DFT results

Within PBEsol, CuAlW2O8 (C2/c) is found to have a S-wave velocity of the polycrystalline material of 3.064 km s⁻¹ and a Debye temperature from elastic constants of 468.5 K.